DFT results

formula  case  theory  remark  IR intensity per cell with the field normal to the surface [km/mol]
otherwise clean Si(001)-2×1  band of the Si-Br stretch of Br bonded to Si (mixed with the motion of the slab's own bonds; one mode per cell) at the reacting site before the step Br* + H* → HBr(g) (at the two atoms of one dimer (Si-Br and Si-H)), 2.4 nm² cell  rev-vdW-DF2  not checked against measurements  14
bare Mo(110)  band of the antisymmetric C-H stretch of CH3 bonded to Pt (2 modes per cell) at the reacting site after the step Pt(MeCp)Me3 → Pt(MeCp)Me2* + Me*, 1.1 nm² cell  rev-vdW-DF2  not checked against measurements; other bonds also changed, which the equation doesn't show; the product may have lower forms  1.6
bare Rh(111)  band of the Si-H stretch of SiH bonded to Cl and two Rh (one mode per cell) at the reacting site before the step SiH2Cl* → SiH2* + Cl* (earlier: SiH2Cl2 dissociates at its bond to Cl), 1.0 nm² cell  r2SCAN+rVV10  not checked against measurements  23
(101) surface of α-cristobalite SiO2 with 4.9 Q³ silanols/nm²  band of the Si-O stretch of O bonded to Hf and Si (one mode per cell) at the reacting site after the step O-H* + Hf(MeCp)2Me(OMe) → O-Hf(MeCp)2Me* + MeOH, 1.6 nm² cell  r2SCAN+rVV10  not checked against measurements; the product may have lower forms  320
bare Ru(0001)  band of the wag of H bonded to Ru and Si (2 modes per cell) at the reacting site after the step SiH3(NiPr2) → SiH3* + NiPr2*, 1.0 nm² cell  rev-vdW-DF2  not checked against measurements; the product may have lower forms  0.0
bare Cu(100) surface  band of the rock of CH3 bonded to Si (the lower in wavenumber of 2 such; 3 modes per cell) at the reacting site after the step SiMe3(NMe2) → SiMe3* + NMe2*, 1.0 nm² cell  r2SCAN+rVV10  not checked against measurements; the product may have lower forms  0.3
SH/H-terminated Ge(100)-(2×1) (one of each per dimer, all SH on the same side of the dimer row)  band of the bend of SH bonded to Ge (mixed with the rock of CH3 bonded to Si; one mode per cell) at the reacting site after the step S-H* + SiMe3(NMe2) → S-SiMe3* + HNMe2, 1.3 nm² cell  rev-vdW-DF2  not checked against measurements; the product may have lower forms  0.8
bare (100) surface of MgO  band of the antisymmetric C-H stretch of CH3 bonded to Mg and Si (mixed with the antisymmetric C-H stretch of CH3 bonded to Si; 2 modes per cell) at the reacting site after the step SiMe3(NMe2) → SiMe3* + NMe2*, 1.4 nm² cell  r2SCAN+rVV10  not checked against measurements; the product may have lower forms  5.6